Simulation summary

## Ga2NiPt (110) surface [P4/mmm], slab thickness = 6.4 Å
MACE-MPA-0 (machine-learned potential) results
surface formation energy: 0.64 J/m^2